* Li3CuCl4 (space group R3m), (11-20) surface, 5.7 Å film: HISS computed band gap 5.23 eV
* CoAg3Zn4 (space group P4/mmm), (110) surface, 4.0 Å film: DFT-r2SCAN net magnetic moment 0.22 μB/atom
* ScZrAl (space group I4mm), Hf substituting for Zr, 1 in 9: DFT-r2SCAN lattice constant a 3.183 Å, lattice constant c 12.38 Å, mean distance from the doped site to its 12 nearest neighbours 3.101 Å, change in volume per atom -0.267 %
* Cu2InGaSe2Te2 (space group C2), (100) surface, 5.9 Å film: DFT-HSE06 surface energy 0.48 J/m2
* ZrFeNiSi2 (space group I-4m2): DFT-PBEsol (remark: without LO-TO splitting) highest zone-center phonon frequency 509 cm-1
* In5PAs4 (space group Imm2), (100) surface, 8.6 Å film: DFT-HSE06 computed smallest direct gap 1.564 eV
* HgPH3 (space group P21/m), sheet, 3 layers: HISS+SOC share of 589 nm light that the free film absorbs 0.000 %, share of 193 nm light that the free film absorbs 12.97 %
* Zr3Se4Te2 (space group C2/m): rVV10 volume 28.1 Å³/atom
* TaW3S3Se5 (space group Pm), neutral S vacancy (site 1 of 3), 24-atom cell, from the pure elements: r²SCAN+D3(BJ) formation energy 3.47 eV
* Y5Ag (space group P4/mmm), (110) surface, 10.0 Å film: DFT-PBEsol surface energy 1.01 J/m2
* La3PAs2 (space group Immm), (100) surface, 8.6 Å film: DFT-HSE06 computed smallest direct gap 0.684 eV
* TaRu2In (space group Fm-3m), (110) surface, 4.5 Å film: DFT-r2SCAN computed band gap 0.00 eV